Computed values

crystal; symmetry; functional; result
Pd3W; #139; r2SCAN; V/N 15 A^3/atom
SrMg2As2; P-3m1; r2SCAN; net magnetization 0.0 Bohr magnetons per atom